Task: estimate the PET-OMat-S (machine-learned potential) result for FeCoSi (P6_3/mmc, #194).
Answer: volume 11.1 Å³/atom

Task: estimate the PBEsol+D3 result for calcium acetylide-III (remark: doubtful: it includes the strain energy of another functional's geometry).
Answer: formation energy 0.07 eV/atom
As measured, CaC2 (α) has a formation enthalpy of -62.8 kJ/mol (298 K).

Q: What does AM05 give for Ac2CrAlO6 (P4/mmm, #123) (remark: not the ground state)?
A: The volume is 11.7 Å³/atom.

Task: estimate the TASK result for SnCl3Br (Pmn2_1, #31) (under an applied pressure of 2 GPa).
Answer: hole mass (harmonic mean over directions) 1.814 m_e

Q: What does sX-LDA give for selenium monoxide (Ama2, #40)?
A: The calculated smallest direct gap is 0.987 eV.

Q: What does PBEsol+DMFT give for Pd4CuIn (C2/m, #12)?
A: The largest lasting moment of a d shell in the paramagnet is 0.019 μB, the largest instantaneous moment of a d shell is 0.641 μB and the mass enhancement of the quasiparticles is 1.035.

Q: What does DFT-PBEsol give for Fe5Si (P-62m, #189) (-0.5% equibiaxial strain in (0001))?
A: The magnetic moment is 0.73 μB/atom.

Q: What does BLYP give for MgSc2CSn (P4/mmm, #123)?
A: The volume is 18.9 Å³/atom.